Calculated properties

Crystal; Symmetry; System; Method; Remark; Result
Cs1 Li1 O4 Se1; F-43m; V_Li[0], calculated in a cell of 56 atoms; DFT-r2SCAN; -; "mean outward shift of the defect site's first shell of neighbours 0.062 Å; largest shift of a host atom 0.256 Å"
Co1 Si1 Ti1; P-62m; -; DFT-HSE06; doubtful: it includes the strain energy of another functional's geometry; energy of formation -0.64 eV per atom
diniobium trioxide (10-11); R-3; d_slab = 12.5 Å; N12-SX; -; ionization potential 4.79 eV
ordered In0.4Al0.6P0.6Sb0.4 (11-20); R3m; d_slab = 4.2 Å; DFT-PBEsol; -; electron affinity 3.80 eV
Hg3 Se4 Sn1 (110); Pmn21; d_slab = 11.4 Å; SCAN+rVV10; -; electron affinity 3.85 eV
MgNbGa2; P4/mmm; Zn substituting for Mg, 1 in 8; SOGGA; doubtful: it includes the strain energy of another functional's geometry; substitution energy -0.18 eV
Hf2 Ir9 Zr1; P4/mmm; Pd_Ir (site 3 of 4), 5.56% Pd doping; MS-PBEl; -; density of states within about 0.4 eV of the Fermi level 0.704 states/eV per atom
Al8 Ca3 Y1; P3m1; B_i[0], 36-atom host supercell, chemical potentials taken from the elemental phases; rSCAN; doubtful: it includes the strain energy of another functional's geometry; defect formation energy 1.26 eV
ferric fluoride; I41/amd; Zn_Fe, 1 of 8 replaced; DFT-r2SCAN; -; "lattice constant a 7.303 Å; lattice constant c 10.31 Å; mean distance from the doped site to its 6 nearest neighbours 1.999 Å; change in volume per atom -0.524 %"
BaBiS2F; P4/nmm; (100) surface, 6.3 Å film; r²SCAN+SOC; doubtful: this method may have relaxed the cell to another structure than the given one; work function 4.33 eV
Cs4 O8 Se1 Te1; Cmmm; -; DFT-PBEsol; -; mean electron mass 0.63 electron masses
PtCu2; P-3m1; (10-10) surface, 9.2 Å film; r²SCAN+D3(BJ)-ATM+SOC; -; theoretical band gap 0.00 eV